DFT results

When silicon incorporated on the oxygen sublattice in ferroelectric orthorhombic HfO2 (on the 4a site with 3 Hf + 1 O neighbours at a mean 2.21 Å) is calculated with hybrid DFT (HSE06), the distance from the Si atom to its nearest neighbour, Hf (charge -2) is 2.40 Å and the displacement of the Si atom from the lattice site (charge -2) is 0.78 Å. When silicon incorporated on the oxygen sublattice in ordered Hf0.5Zr0.5O2 (Cmmm) (on the 4g site with 1 Hf + 2 Zr neighbours at a mean 2.10 Å) is calculated with DFT (r2SCAN), the distance from the Si atom to its nearest neighbour, Hf (charge -2) is 2.51 Å, the displacement of the Si atom from the lattice site (charge -2) is 1.32 Å, the distance from the Si atom to its nearest neighbour, Hf (charge -3) is 2.52 Å and the displacement of the Si atom from the lattice site (charge -3) is 1.35 Å.